Calculated properties

tetragonal FePt2Ni in P4/mmm, no. 123
functional: WC
N(E) within ~0.2 eV of EF: 0.851 states/eV per atom
⟨vF⟩: 3.465 10⁵ m/s
spin polarization near the Fermi level: -53.53 %
max. atomic spin moment ms: 3.136 μB

orthorhombic perovskite rubidium niobate
functional: DFT-PBEsol
E_f: -2.5 eV/atom

tetragonal NbNi9Al2 in P4/mmm, no. 123, +1.5% [100] uniaxial strain
functional: optB88-vdW
strain energy: 1.320 meV atom⁻¹
σ (uniaxial, tension positive): 2.256 GPa

rhombohedral Bi3Se4 in R-3m, no. 166, -0.8% [1-100] uniaxial strain
functional: r²SCAN+rVV10
remark: doubtful
strain energy: -0.120 meV atom⁻¹

tetragonal RuCoSi4 in P4/mmm, no. 123
functional: DFT-PBE
second-order elastic constant C33: 222.4 GPa
second-order elastic constant C44: 88.28 GPa

rhombohedral potassium hexafluoroarsenate(V) in R-3, no. 148
functional: GW (G₀W₀@PBE)
theoretical Eg: 9.7 eV

monoclinic HgInGaTe4 in C2, no. 5
functional: PET-MAD-S 1.6+D3(BJ) (machine-learned potential)
mean atomic volume: 33 Å³/atom

orthorhombic ScTaNb2Mn2 in Imm2, no. 44
functional: RPBE
N(E) within ~0.2 eV of EF: 0.715 states/eV per atom